Computed values

crystal	symmetry	functional	bulk elastic modulus [GPa]
Pb2CGe	P6_3mc	HSE06	59
La2CdSi	Fm-3m	PBEsol	61
Mg2RhAl3	R-3m	PBEsol	97
TiAgCu4	F-43m	HSE06	133
Heusler HfPd2Al	-	PET-OMAD-S (machine-learned potential)	158
InGeS	R-3m	rVV10	37
YSc2Al3N6	P3m1	PET-OMAD-S (machine-learned potential)	214
ordered Hg0.75Zn0.25Se	I-42m	LDA	60
MoPt8	I4/mmm	PET-OMat-S (machine-learned potential)	247
strontium metaniobate	C2/m	PBEsol	96
CaGaInS4	P4/nbm	SevenNet-0 (machine-learned potential)	35
Al3B2P3Sb2	R3m	MACE-MPA-0 (machine-learned potential)	91
LaPdNi4	Cmmm	MACE-MPA-0 (machine-learned potential)	117
LaRhGa6	P4/mmm	PBEsol	94
Y3PdHg2	P-3m1	PBEsol	82
Sc6P3TeSe2	C2/m	SevenNet-0 (machine-learned potential)	81
MgZn5Te6	P3m1	MACE-MPA-0+D3(BJ) (machine-learned potential)	50
Y3GaSe2	Immm	PBEsol	76
TiCuPtAl	F-43m	PET-OMat-S (machine-learned potential)	160
NbMo3S2Se6	P3m1	rVV10	51
gallium orthovanadate	I-4	r2SCAN	9
BaMgAg2	R-3m	MACE-MPA-0 (machine-learned potential)	25
ScGaAlN3	P6_3mc	PBEsol	172
TaIr4Al5	P4/mmm	PBEsol	222
RbCdBiBr3Cl3	P1	PBEsol	12
ordered Hf0.25Zr0.75Au2	Immm	PBEsol	170
Sc2O2Se	P-3m1	GAM	115
Ca3PIBr2	P4/mmm	SevenNet-0 (machine-learned potential)	41
Sr2HfSnO6	C2/m	PBEsol	161
ordered Rb0.5K0.5TlBr2	P2/m	PBEsol	18
ordered In0.75Al0.25P0.5Sb0.5	P3m1	PBEsol	53
GaAl4PAs4	Imm2	PBEsol	74